With HSE06, we obtain for orthorhombic manganese(II) metasilicate (Pmma) (remark: not the ground state) a calculated band gap of 2.68 eV.

Calculations on MgIrAgAl (F-43m) with r²SCAN yield a phonon-limited resistivity at 300 K of 5.8 μΩ cm.